According to r2SCAN, Fr2TiCl6 [Fm-3m] has a lattice constant a of 10.52 Å, a density of 4.035 g/cm³, a mean distance to the nearest neighbour of 2.662 Å and a mean distance from Fr to its 12 nearest neighbours of 3.728 Å.